Computed values

Calculations on zinc blende GaN with Mg on 8.33% of the cation sites and Ge on 8.33% of the cation sites (stress-free, one quasi-random Ga40Mg4Ge4N48 cell) with r2SCAN+rVV10 yield a Ga effective coordination number of 4.0, an average bond length of Ga of 1.944 Å, a Ge effective coordination number of 4.0, an average bond length of Ge of 1.878 Å, a Mg effective coordination number of 4.0 and an average bond length of Mg of 2.033 Å.